DFT results

Compound; Space group; Functional; Result
LiMnVO4; Cmcm; DFT (r2SCAN); "ρ 3.76 g/cm^3; atomisation energy per atom 5.42 eV/atom"
CoS; P4_2/mmc; DFT (r2SCAN); computed VBM–CBM gap 0.00 eV